Computed values

Compound, Space group, Case, Theory, Remark, Electron effective mass m* [mₑ]
C2H6IN, Pbca, -, rVV10, -, 2.62
S (sulfur), P3221, +1.5% biaxial strain in the (11-20) plane, rev-vdW-DF2, doubtful: it relaxed to a cell whose proportions differ from the given one's by over 8%, 0.56
BaAl4O7 (barium aluminum oxide), C2/c, -, DFT (PBEsol), -, 0.41
Ag2ZnSiS4, Pc, at 6 GPa, r2SCAN meta-GGA, -, 0.24